Simulation summary

DFT-r2SCAN gives tetragonal Fe4 P2 Zr1 (#136) a density of 6.96 g/cm³, an energy above competing phases of -23 meV/atom, a cohesive energy of 5.06 eV/atom and a states at Fermi level of 0.55 per eV per atom.

DFT-r2SCAN gives triclinic Ag15 Al7 B8 Be1 Eu1 O32 (#1) a density of 6.16 g/cm³, an energy above competing phases of 108 meV/atom and a cohesive energy of 5.27 eV/atom.

HSEsol gives monoclinic Ag1 Br1 Cd11 Te15 Zn4 (#8) (no spin) a computed band gap of 1.41 eV.

DFT-r2SCAN gives triclinic Cu2 Hg1 O4 (#2) an energy of the cheapest swap of two unlike atoms of 1.52 eV.